First-principles data

ordered MgSe0.25S0.25Te0.5 in I-4
functional: PBEsol
electron effective mass m*: 0.19 m0

TaMo7 in R-3m, (10-10) surface, 6.4 Å film
functional: r2SCAN+D3(BJ)
density of states N(E) averaged over approximately EF ± 0.2 eV: 0.891 states/eV per atom

GaY3Si3 in Imm2, (010) slab, 10.4-Å-thick slab
functional: r2SCAN+SOC
remark: doubtful: it includes the strain energy of another functional's geometry
E_surf: 1.60 J m-2

chalcopyrite AgGaSe2 in I-42d, Nb substituting for Ga, 1 in 8
functional: r2SCAN+D3(BJ)
remark: doubtful: it includes the strain energy of another functional's geometry
substitution energy: 0.99 eV